r2SCAN+rVV10 gives HgBe2F6 (C2/c, #15) a net magnetic moment of 0.0 μB/atom.